At the r²SCAN level, perovskite calcium zirconium sulfide shows an effective electron mass in the a direction of 0.48 m_e, an electron mass parallel to the b-axis of 0.65 m_e and a conduction-band effective mass along c of 0.67 m_e. At the r²SCAN+rVV10 level, TlCaScCl6 [P-31c] shows an electron eff. mass (ab plane) of 4.3 m_e and a conduction-band effective mass along c of 2.9 m_e. At the r²SCAN+rVV10 level, CsRb2ZnCl5 [I4/mcm] shows an electron eff. mass (ab plane) of 0.49 m_e and a conduction-band effective mass along c of 0.44 m_e. At the r²SCAN level, SrAl2S4 (strontium thioaluminate) [Fddd] shows an effective electron mass in the a direction of 0.49 m_e, an electron mass parallel to the b-axis of 0.79 m_e and a conduction-band effective mass along c of 1.7 m_e. According to r²SCAN, NASICON-type sodium titanium phosphate has an electron eff. mass (ab plane) of 16 m_e and a conduction-band effective mass along c of 15 m_e. According to r²SCAN+U, Cs2LiNiF6 [C2/m] has an electron effective mass at 3° from the normal to the bc plane of 21 m_e and an electron mass parallel to the b-axis of 33 m_e. According to r²SCAN+U, KNa2CoO4 [I-42m] has an electron eff. mass (ab plane) of 30 m_e and a conduction-band effective mass along c of 20 m_e. According to r²SCAN+rVV10, C4H12N14O2 [P2_1/c] has an electron effective mass at 3° from the a axis of 8.6 m_e and an electron effective mass me* at 3° from the (001) normal of 46 m_e. At the r²SCAN level, wurtzite-stannite CCdTS shows a conduction-band effective mass along c of 0.099 m_e, an electron mass parallel to the b-axis of 0.11 m_e and an effective electron mass in the a direction of 0.13 m_e. According to r²SCAN, CuAuF6 [R-3] has an electron eff. mass (ab plane) of 1.4 m_e and a conduction-band effective mass along c of 0.88 m_e. At the r²SCAN+rVV10 level, Rb3Sr2US6 [C2/m] shows an electron effective mass at 14° from [10−1] of 6.1 m_e, an electron mass parallel to the b-axis of 6.8 m_e and an electron effective mass at 10° from [101] of 7.3 m_e. According to r²SCAN+U, MnNbO4 [Pm] has an electron mass parallel to the b-axis of 1.2 m_e, an effective mass of electrons at an angle of 4° to the crystallographic c axis of 3.8 m_e and an electron effective mass at 4° from the normal to the bc plane of 7.0 m_e.